Compound & Space group & Theory & Bulk modulus [GPa] \\
\hline
MgAg3 & P63/mmc & DFT (r2SCAN) & 88 \\